Simulation summary

## PtVO4 (space group P21/m)
r2SCAN+U results
remark: the magnetic order is undecided
magnetic moment per atom: 0.00 μB per atom